With r²SCAN+rVV10, we obtain for rhombohedral Hf2AsS2 (R-3m, no. 166) a real part of the relative permittivity at 633 nm of 1.5 and an ε2 at 633 nm of 7.6.
With DFT (r2SCAN), we obtain for tetragonal MoRh4Zn3 (P4/mmm, no. 123) a real part of the relative permittivity at 633 nm of 12 and an ε2 at 633 nm of 34.